Crystal; Space group; Method; Net moment [μB/atom]
spinel CdIn2Se4; Fd-3m, No. 227; r²SCAN+rVV10; 0.00